DFT results

compound; symmetry; theory; result
Au2O4Sc; C2/c; HSE; "max abs(m) in Au atomic spheres 0.48 μB; max abs(m) in O atomic spheres 0.13 μB"
V4OF11; P-1; HSE; "max abs(m) in V atomic spheres 1.54 μB; max abs(m) in O atomic spheres 0.16 μB"
F6NiTi; Fm-3m; HSE; max abs(m) in Ni atomic spheres 1.78 μB
Sr2CeTaO6; P21/c; HSE; max abs(m) in Ce atomic spheres 0.93 μB